Simulation summary

Q: What does hybrid DFT (HSE06) give for Mn2Ga2AlIn in Amm2 (remark: doubtful)?
A: The mixing enthalpy with respect to Amm2 MnGaAl and Amm2 MnGaIn is 19.57 meV atom⁻¹.